First-principles data

r²SCAN+rVV10 run on AlF3 in P6/mmm finished: density = 2.79 g/cm³, energy above competing phases = 22 meV/atom, cohesive energy = 5.49 eV/atom; vs lab value: AlF3 (R-3c): density 3.07 g/cm³ (288 to 298 K), cohesive energy 2067.5 kJ/mol (298.15 K, enthalpy of atomisation at 298 K)
PBEsol run on AlN: AlN with 1 C and 2 O added, and 2 N removed, structure 9576e8 finished: energy from the start = -1.51 eV
r²SCAN+rVV10 run on BaPH in P21/m, (001) surface finished: surface energy = 0.4 J/m²
GGA-PBE run on HCC–Si–O–Si–H dimers at −1% strain finished: strain and crowding energy = 0.29 eV per dimer